MgLiN (space group No. 44), neutral Li self-interstitial, -2.4% biaxial strain in the (110) plane, 24-atom supercell by DFT (PBE) => largest shift of a host atom 0.131 Å